## Ti2NbPd [P4/mmm], (110) surface, 11.2 Å film
DFT (PBEsol) results
DOS within ~0.2 eV of E_F: 1.279 states/eV per atom

## CsTiO6I [P312], (11-20) surface, 10.4 Å film
HSE06 hybrid DFT results
calculated VBM–CBM gap: 3.93 eV

## MnFe3Pt2Al6 [I4mm]
PET-OMat-S (machine-learned potential) results
heat of formation: -0.55 eV per atom

## W2V2S2Te5Se [Cm]
r2SCAN+D3(BJ) results
DOS within ~0.4 eV of E_F: 0.481 states/eV per atom

## SrCa3O4 [Pm-3m]
r2SCAN meta-GGA results
cell length a: 4.901 Å

## Rb2NbCl6 [Fm-3m], (111) facet, 17.2 Å slab
PET-OMAD-S (machine-learned potential) results
surface formation energy: 0.06 J m-2

## FeB-type ZrGe, Ga(Ge), site fraction 1/16
DFT-LDA results
remark: doubtful: it includes the strain energy of another functional's geometry
substitution energy E_sub: 0.13 eV

## PrNi4Cd [F-43m]
r2SCAN meta-GGA results
DOS within ~0.4 eV of E_F: 1.132 states/eV per atom
spin polarization near E_F: 67.30 %
highest spin moment of any atom: 1.893 μ_B